{"formula": "ordered Ca0.75Sr0.25", "sg": "P6_3/mmc", "xc": "GGA-PBEsol", "atomic volume [Å3/atom]": 44}
{"formula": "TaNb2N3", "sg": "Amm2", "case": "+1% uniaxial strain along [100]", "xc": "GGA-PBE", "longest N bond length in the first coordination shell [angstrom]": 2.232, "mean ε_trans [%]": -0.203}
{"formula": "RuPd2NiSi8", "sg": "Cm", "xc": "GGA-PBE", "⟨d⟩ from the Pd site to its 8 NNs [angstrom]": 2.507}
{"formula": "ordered PbS0.2Te0.8", "sg": "I4/mmm", "case": "-1% biaxial strain in the (001) plane", "xc": "AM05", "theoretical band-gap energy [eV]": 0.4}
{"formula": "NbWAl10", "sg": "R-3", "case": "+2% uniaxial strain along [0001], other dimensions held", "xc": "r²SCAN", "DOS within ~0.4 eV of E_F [states/eV per atom]": 0.214, "strain energy [meV/atom]": 5.523, "σ (uniaxial, tension positive) [GPa]": 5.545}
{"formula": "ordered HfS0.25Se1.75", "sg": "P3m1", "case": "+2% biaxial strain in the (0001) plane", "xc": "rev-vdW-DF2", "remark": "doubtful", "theoretical band-gap energy [eV]": 0.6}
{"formula": "Ge5SiN8", "sg": "R-3m", "case": "-3% biaxial strain in the (0001) plane", "xc": "GGA-PBE", "atomic volume [Å3/atom]": 9}
{"formula": "Ni3Cu3Sn2", "sg": "Pm", "xc": "AM05", "DOS within ~0.2 eV of E_F [states/eV per atom]": 0.478}
{"formula": "W3ReS4Se4", "sg": "P3m1", "case": "-1% biaxial strain in the (0001) plane", "xc": "r²SCAN+D3(BJ)", "DOS within ~0.4 eV of E_F [states/eV per atom]": 0.229, "strain energy [meV/atom]": 2.342, "direction-averaged in-plane stress σ_ip (positive for tension) [GPa]": -2.010}
{"formula": "Mg5In", "sg": "P-62m", "case": "-0.75% uniaxial strain along [0001]", "xc": "GGA-PBE", "atomic volume [Å3/atom]": 23}
{"formula": "In2ScAlO6", "sg": "P4/mmm", "xc": "r²SCAN", "DOS within ~0.2 eV of E_F [states/eV per atom]": 0.248}
{"formula": "barium tritelluride (BaTe3)", "sg": "P-42_1m", "xc": "GGA-PBEsol", "heat of formation [eV/atom]": -0.9}